{"compound": "monoclinic CoFe3Li2O6", "space_group": "#5", "method": "r2SCAN+U", "maximum on-site magnetic moment [μ_B]": 3.96, "μ_0M [T]": 0.74, "magnetic energy difference ΔE = E_other − E_FM (lowest-energy other order) [meV per magnetic atom]": -61}